Simulation summary

We ran r2SCAN+rVV10 on ThTiSb [I4/mmm, tetragonal] (no spin) and found that its V/N is 25.0 Å³/atom. We ran r2SCAN meta-GGA on Na$_2$TaNbO$_6$ [R3, rhombohedral] and found that its V/N is 11.9 Å³/atom. We ran DFT (PBEsol) on LiHf$_2$Os$_3$Si$_3$ [Amm2, orthorhombic] and found that its V/N is 14.7 Å³/atom. We ran r2SCAN+rVV10 on Ti$_3$As$_2$S$_6$ [R$\bar{3}$m, rhombohedral] and found that its V/N is 20.5 Å³/atom.